First-principles data

At the HSE06+D3 level, trigonal Li$_2$CaO$_2$ (#164) shows a magnetic moment of 0.00 μB/atom.

At the r²SCAN level, tetragonal ordered CaMg$_{0.5}$Cd$_{0.5}$ (#123) shows a magnetic moment of 0.00 μB/atom.

According to r²SCAN, monoclinic KNO$_2$ (#8) has a magnetic moment of 0.00 μB/atom.

According to r²SCAN, tetragonal LiMgPd$_2$ (#123) has a magnetic moment of 0.00 μB/atom.

At the r²SCAN level, trigonal ThBeAlSi$_2$ (#156) shows a magnetic moment of 0.00 μB/atom.

According to PBEsol, orthorhombic CsAgO$_2$ (#63) has a magnetic moment of 0.00 μB/atom.

According to r2SCAN+rVV10, CaCl2 (Pa-3) has a magnetic moment of 0.00 μB/atom.

At the r²SCAN level, SrMgIn (Pnma) shows a magnetic moment of 0.00 μB/atom.

At the HSE06+D3 level, SnBrF (P4/nmm) shows a magnetic moment of 0.00 μB/atom.

At the r2SCAN+rVV10 level, KPCl6 (R-3) shows a magnetic moment of 0.00 μB/atom.

According to r2SCAN+rVV10, NaMgBi (Cmc21) has a magnetic moment of 0.00 μB/atom.

According to HSE06, rhombohedral Ca$_3$Ta$_4$O$_{12}$F$_2$ (#166) has a magnetic moment of 0.00 μB/atom.

According to r²SCAN, monoclinic ThPaPt$_2$ (#14) (remark: the magnetic order is undecided) has a magnetic moment of 0.00 μB/atom.

According to r²SCAN, YIr2 (P63/mmc) has a magnetic moment of 0.00 μB/atom.

At the r²SCAN level, rhombohedral RbHSO$_3$ (#160) shows a magnetic moment of 0.00 μB/atom.

At the r2SCAN+rVV10 level, Li₂AgCuTe₂ (#26) shows a magnetic moment of 0.00 μB/atom.